DFT results

According to PW6B95-D3(BJ)//ωB97X-D3(BJ), the gas-phase reaction Al(CH3)3 + Si(OH)3(Si(OH)3) → Al(Si(OH)3)(CH3)2 + Si(OH)3(CH3) (second reactant: a molecular model of an oxygen vacancy, which is an Si-Si bond; surface modeled: silica) (remark: not checked against measurements; the pair has a much lower bound form, so the molecule may stay on the site instead) has a molar reaction enthalpy ΔrH at T = 298 K of -7.6 kJ/mol.
According to ωB97M-V//ωB97X-D3(BJ), the gas-phase reaction Al(CH3CH(CH3)O)(CH3)2 + cyclo[NHSiH2NHSiH2] → Al(NHSiH2NHSiH2OCH(CH3)2)(CH3)2 (second reactant: a molecular model of a silazane ring of two Si; surface modeled: silicon nitride) (remark: not checked against measurements; the new group bends back onto the metal, which a surface may not allow; a structure keeps a stray imaginary mode; the bond is only partly broken in the product) has a molar reaction enthalpy ΔrH at T = 298 K of -172.7 kJ/mol, a ΔG_rxn (100 °C, 1 bar) of -97.3 kJ/mol, a ΔG_rxn (200 °C, 1 bar) of -77.6 kJ/mol, a ΔG_rxn (300 °C, 1 bar) of -58.1 kJ/mol and a ΔG_rxn (400 °C, 1 bar) of -38.9 kJ/mol.